Computed values

Formula; System; Functional; Displacement of Ti along the outward surface normal after 5.61 fs [Å]; Displacement of Ti along the outward surface normal after 11.52 fs [Å]; Displacement of Ti along the outward surface normal after 16.82 fs [Å]; Displacement of Ti along the outward surface normal after 24.06 fs [Å]; Displacement of Ti along the outward surface normal after 32.76 fs [Å]; Displacement of Ti along the outward surface normal after 41.44 fs [Å]
initially bare TiN(100), then modified (added O: 11.2 per nm²); recoil ejection of Ti from the surface, kick along the outward normal to the Ti atom, which has 1 Ti-N and 4 Ti-O bonds to the surface and lies 0.42 Å below the highest atom, 0.71 nm² cell at 0 K, one trajectory after a recoil of 23.52 eV; r2SCAN molecular dynamics; 0.54; 1.08; 1.52; 2.05; 2.58; 3.02